compound; space group; method; remark; energy of formation [eV per atom]; experiment
AgAl4Si; I41/amd; HSE06; doubtful: it includes the strain energy of another functional's geometry; 0.07; -
MoVN2; P-6; HSE06; doubtful: it includes the strain energy of another functional's geometry; -0.81; -
CaNiAg; Imma; r2SCAN+rVV10; -; -0.10; -
Ti2TaVC4; P2/m; optB88-vdW; -; -0.81; -
fluorite-type silica; Fm-3m; r²SCAN; -; -1.71; SiO2 (alpha, P3121): formation enthalpy -910.94 kJ/mol (298 K)
Ta4Nb2Mo; Cmmm; RPA@r2SCAN; -; 0.10; -
cesium hexafluoroiodate(V); R-3m; r²SCAN; -; -2.07; -
KNaO6At2; R3; r²SCAN; -; -1.03; -
Pb4SnS3Te2; Imm2; r²SCAN; -; -0.51; -
TaNbW6; P4/mmm; WC; doubtful: it includes the strain energy of another functional's geometry; -0.08; -
Mg2BeHg3Te6; P3m1; r²SCAN; -; -0.47; -
MgZnGe2O6; C2/c; PBEsol; -; -1.91; -
SbCrF6; R-3; HSE06; doubtful: it relaxed to a cell whose proportions differ from the given one's by over 8%; -2.64; -
CrB-type vanadium monoboride; -; rSCAN; -; -0.91; formation enthalpy -138.49 kJ/mol, or -0.71768 eV/atom (298 K)
HfW; Fd-3m; PET-OMAD-S (machine-learned potential); -; 0.11; -
Ta2MoAsP2; Amm2; optB88-vdW; doubtful: it includes the strain energy of another functional's geometry; -0.66; -